Calculations on a neutral Pt vacancy in PtNi3GeSi3 [R3] (32-atom cell) with DFT-PBEsol yield an electronic density of states near the Fermi level (within about 0.4 eV) of 0.423 states/eV per atom.